Formula	Case	Method	Remark	Result
non-crystalline InGaZnO4	O atom (bonded to 1 In and 2 Zn; 1.66 Å from the defect) at an O vacancy (charge +2; the missing O was bonded to 1 In, 1 Ga and 1 Zn; nearest metals In at 1.7 Å, Zn at 2.1 Å, Zn at 3.0 Å, Ga at 3.1 Å and Ga at 3.4 Å)	HSE06 on r2SCAN geometries	such values missed their lab check; a learned potential made the glass; includes a lasting rearrangement of the glass	¹⁷O quadrupolar coupling constant C_Q -6.00 MHz
α-cristobalite SiO2(101) surface with 4.9 single silanol groups per nm²	band of the symmetric C-H stretch of CH3 bonded to N (2 modes per cell) at the reacting site after the step O-Hf(C5H5)(NMe2)2* → O-HfH(C5H5)(NMe2)* + MeN=CH2 (earlier: HfCp(NMe2)3 binds at O-H and loses NMe2 as HNMe2), supercell cross-section 1.6 nm²	DFT-PBEsol	such values missed their lab check in r2SCAN+rVV10; the product may have lower forms	intensity-weighted harmonic frequency ΣI_iω_i/ΣI_i 2891 1/cm